Calculated properties

[PBE] Sr₂HfZrO₆ (I4/m), -1.5% equibiaxial strain in (001), other strain components zero: energy relative to the unstrained structure = 7.120 meV/atom, half-trace of the in-plane stress tensor (compression negative) = -5.309 GPa
[B3LYP] SnOS (P2₁3), +1% axial strain in the [110] direction (remark: doubtful: it includes the strain energy of another functional's geometry): energy relative to the unstrained structure = 0.028 meV/atom
[GFN1-xTB (tight binding)] wurtzite aluminum arsenide, +3.6% equibiaxial strain in (101̄0), other strain components zero: energy relative to the unstrained structure = 24.95 meV/atom, half-trace of the in-plane stress tensor (compression negative) = 4.667 GPa
[GFN1-xTB (tight binding)] In2GaP3 (P3m1), +1.5% uniaxial strain along [0001]: energy relative to the unstrained structure = 1.799 meV/atom, uniaxial stress σ (positive in tension) = 1.560 GPa
[PBE] WS₂ (tungsten disulfide), free-standing 2D crystal, strained +2% along both in-plane axes: energy relative to the unstrained structure = 12.10 meV/atom, average in-plane stress (tensile positive) = 3.268 N/m
[EAM (force field)] Fe₇Co (Im3̄m), +2% equibiaxial strain in (001), other strain components zero: energy relative to the unstrained structure = 10.62 meV/atom, half-trace of the in-plane stress tensor (compression negative) = 7.027 GPa
[SevenNet-l3i5 (machine-learned potential)] Cs₂Zn₃ZrF₁₂ (R3̄m), ε_biax = +3.6% in the (0001) plane: energy relative to the unstrained structure = 12.02 meV/atom, half-trace of the in-plane stress tensor (compression negative) = 2.878 GPa
[MACE-MPA-0 (machine-learned potential)] Ge5Si9 (R3m), -1.5% biaxial strain in the (0001) plane: energy relative to the unstrained structure = 5.646 meV/atom, half-trace of the in-plane stress tensor (compression negative) = -2.886 GPa
[MACE-MPA-0 (machine-learned potential)] Si₃Sn (P4̄m2), ε_biax = +1.6% in the (001) plane: energy relative to the unstrained structure = 3.602 meV/atom, half-trace of the in-plane stress tensor (compression negative) = 1.487 GPa
[rigid-ion Morse (force field)] GeSiO₄ (P321), -1% axial strain in the [0001] direction: energy relative to the unstrained structure = 0.974 meV/atom, uniaxial stress σ (positive in tension) = -1.722 GPa
[PET-OMat-S (machine-learned potential)] MnFeNi₂ (I4̄m2), +1.5% axial strain in the [100] direction (remark: not the ground state): energy relative to the unstrained structure = 1.074 meV/atom, uniaxial stress σ (positive in tension) = 2.098 GPa
[PBEsol] NaBiS₂ (sodium bismuth sulfide) (R3̄m), +2.25% equibiaxial strain in (0001), other strain components zero: energy relative to the unstrained structure = 7.882 meV/atom, half-trace of the in-plane stress tensor (compression negative) = 2.444 GPa